Within r²SCAN, neutral antisite Mg on the Hf sublattice (Mg$_{Hf}$) in Mg$_3$Hf$_2$TiN$_6$ (C2/m) (36-atom cell, from the pure elements) (remark: doubtful) is found to have an E$_{form}$ of 5.1 eV.

A neutral Cl vacancy (site 1 of 2) in Rb4HCl2Br (P2/m) (32-atom cell, from the pure elements) was studied in WC (remark: doubtful: it includes the strain energy of another functional's geometry), where its E$_{form}$ equals 5.1 eV.